Computed values

r²SCAN predicts that F-43m 3C-SiC with In impurities filling 3.12% of the Si sites (N_In = 1.5×10²¹ cm⁻³) (without spin-orbit coupling, periodic arrangement of neutral dopant atoms, undoped bulk r2SCAN cell dimensions) (remark: not checked against measurements; its carriers are neither clearly free nor bound) has a shift of the conduction band edge on doping (aligned at the host's cores) of 0.113 eV, a spectral weight kept by the conduction band edge of 96 %, a share of the conduction band edge on In of 3.2 % and a spin splitting of the conduction band edge (minority minus majority) of 0.006 eV. PBEsol ΔSCF on r2SCAN+rVV10 geometries gives a surface Al atom (bonded to F and 3 O; 1.6 Å below the adsorbate-free surface's top heavy atom) beside intact adsorbed HCl on non-crystalline Al2O3 carrying 7.2 fluorine atoms per nm² of surface (coverage = 0.90/nm2) (remark: its lab check passed, but had no case like this; one small patch, and a learned potential made the glass; the surface is metastable, as it has a lower form; a bond of the surface opens) a core-level Al 2p3/2 binding-energy shift (relative to the substrate's own line) of -0.14 eV. HSE06 on r2SCAN+rVV10 geometries predicts that wurtzite AlN containing 25 at.% yttrium relative to total cations (fully relaxed Al36Y12N48 supercell, one special quasi-random structure) (remark: this method missed its lab check) has a theoretical band gap (counting any defect levels) of 4.14 eV. rev-vdW-DF2 gives a stack of α-In2Se3 (fourfold side down), α-In2Se3 (fourfold side up) and α-In2Se3 (fourfold side down) (bottom to top) in AbBcA CaBbC AbBcA stacking (sites lettered from the bottom, anions in capitals) (remark: not checked against measurements) a mean electrostatic potential at layer 2's atoms minus layer 1's (from the bottom) of 5.2 mV and a mean electrostatic potential at layer 3's atoms minus layer 2's (from the bottom) of -15.3 mV. harmonic transition-state theory on rev-vdW-DF2 gives loss of one H from AlH2(N(CH3)3)* to form AlH(N(CH3)3)* and H* on nickel (111) (remark: this method missed its lab check on barriers) a log10 of the forward rate constant in s⁻¹ (200 °C) of 13.0, a log10 of the forward rate constant in s⁻¹ (300 °C) of 13.1, a log10 of the forward rate constant in s⁻¹ (400 °C) of 13.1 and a log10 of the backward rate constant in s⁻¹ (300 °C, per site at unit coverages) of 11.2. HSE06 (partly with r2SCAN force constants) + T-matrix and Boltzmann transport gives a Cu substitutional (CuC) in diamond (C) (net charge: -1, unpaired electrons: 2, free-carrier scattering omitted) (remark: the same calculation in r2SCAN missed its lab check on dopants that give free carriers; leaves out scattering by the defect's spin or reorientation; rough, as its spin state depends on the k-points) a threshold defect concentration (lowering the lattice thermal conductivity at 300 K by 10%) of 7.4e+17 cm⁻³ and a threshold defect concentration (lowering the lattice thermal conductivity at 300 K by 50%) of 1.3e+19 cm⁻³. r²SCAN gives Cd on Mg's site in MgO (Fm-3m) (in its lowest form at each charge) (remark: not checked against measurements) a relaxation volume (charge +1, Fermi level at the valence band top) of 8.7 Å³ and a relaxation volume (charge +1, Fermi level at the conduction band bottom) of 18.5 Å³. RPBE//r2SCAN+rVV10 gives the reaction Al(TMEDA)* + 3 F* → AlF3(TMEDA)(g) (TMEDA = tetramethylethylenediamine) at the added Al atom (originally bonded to 5 F) on α-AlF3(01-12) with one added AlF3 unit (1.92 nm² cell) (remark: not checked against measurements) a desorption energy of the etch product of 1.93 eV. rev-vdW-DF2 gives N2 on Ir(211) (remark: this method missed its lab check) an adsorption energy (negative if bound) of -0.99 eV and a formation energy (against NH3(g) and H2(g)) of 0.70 eV. B3LYP-D4/C-PCM with 12 explicit outer waters gives [MnCl(OH)(H2O)4]⁺(aq) (octahedral coordination, spin multiplicity 5) a mean bond length from Mn to Cl of 2.285 Å, a mean bond length from Mn to hydroxide of 1.873 Å, a mean bond length from Mn to water of 2.137 Å, a number of hydrogen bonds donated to the outer waters of 8 and a number of hydrogen bonds accepted from the outer waters of 4. r2SCAN-D4//ωB97X-D3(BJ) gives the gas-phase dissociative ionization e⁻ + Zr(OEt) → Zr⁺ + OEt + 2 e⁻ (remark: not checked against measurements; an atom's spin-orbit lowering may be too small; a structure keeps a stray imaginary mode) a thermochemical threshold energy at 0 K of 11.04 eV. ωB97M(2)//PBE0-D3(BJ) gives the gas-phase reaction La(NEt2)3 + NH3 → La(NH2)(NEt2)2 + HNEt2 (remark: not checked against measurements) a reaction enthalpy at 298 K of 6.0 kJ/mol.